Calculated properties

The reaction SiCl3* + H* → SiCl2* + HCl(g) (elimination from an adsorbed fragment; the group's Cl leaves with the other site's H, and its Si atom bonds to that site) at two bonded surface atoms (Si-SiCl3 and Si-H) on otherwise H-covered Si(110) (1.25 nm² cell) was studied in transition-state theory on HSE06-D3(BJ)//r2SCAN+rVV10 with a ωB97M-V cluster correction (remark: not checked against measurements), where its common logarithm of the barrier-crossing rate coefficient in s⁻¹ at 400 °C equals -10.9, its common logarithm of the barrier-crossing rate coefficient in s⁻¹ at 600 °C equals -5.3, its common logarithm of the barrier-crossing rate coefficient in s⁻¹ at 800 °C equals -1.7 and its common logarithm of the barrier-crossing rate coefficient in s⁻¹ at 1000 °C equals 0.7. The reaction O-H* + GeMe4 → O-GeMe3* + CH4 (first ligand exchange) on α-cristobalite SiO$_{2}$(101) surface with 4.9 single silanol groups/nm² (slab area 1.63 nm² per cell) was studied in transition-state theory on rev-vdW-DF2//r2SCAN+rVV10 (remark: r2SCAN+rVV10 missed its lab check on barriers), where its decadic logarithm of the unimolecular rate constant (s⁻¹) for reaction of the adsorbed complex at 300 °C equals -1.1 and its decadic logarithm of the unimolecular rate constant (s⁻¹) for reaction of the adsorbed complex at 400 °C equals 0.7. Within transition-state theory on HSE06-D3(BJ)//r2SCAN+rVV10, the reaction Cl* + H* → HCl(g) (recombinative desorption) at two neighbouring top atoms (Ge-Cl and Ge-H) on otherwise H-passivated Si(111) surface (periodic surface cell, 1.15 nm²) (remark: r2SCAN+rVV10 missed its lab check on barriers; a state with two lone dangling bonds may have a lower, spin-polarized form; the products lie above the transition state; the saddle may be that of another motion) is found to have a base-10 logarithm of the barrier-crossing rate constant in s⁻¹ at 400 °C of -2.1, a base-10 logarithm of the barrier-crossing rate constant in s⁻¹ at 600 °C of 1.7, a base-10 logarithm of the barrier-crossing rate constant in s⁻¹ at 800 °C of 4.1 and a base-10 logarithm of the barrier-crossing rate constant in s⁻¹ at 1000 °C of 5.8. The etch step (*N)3SiF + HF(g) + H2O(g) → (*N)2SiF2 + *NH + H2O(g) (HF breaking the Si-N back bond, with H2O as the proton's relay) on amorphous Si$_{3}$N$_{4}$ with NH$_{2}$ and NH surface densities of 4.3 and 4.3 nm⁻² (at the silicon atom that originally has one 1.61 Å Si-F bond and 1.74, 1.74 and 1.75 Å Si-N bonds, losing the 1.74 Å bond, 1.16 nm² per cell) was studied in transition-state theory on HSE06-D3(BJ)//r2SCAN+rVV10 with a ωB97M-V cluster correction (remark: r2SCAN+rVV10 missed its lab check on barriers; a lower path may exist; its edge-sharing tetrahedra may be unusually reactive; one patch of a glass that a learned potential made; one site of one small amorphous model; the surface is metastable, as it has a lower form), where its decadic logarithm of the barrier-crossing rate constant in s⁻¹ from the adsorbed state at 25 °C equals -20.7, its decadic logarithm of the barrier-crossing rate constant in s⁻¹ from the adsorbed state at 250 °C equals -6.3 and its decadic logarithm of the barrier-crossing rate constant in s⁻¹ from the adsorbed state at 600 °C equals 1.3.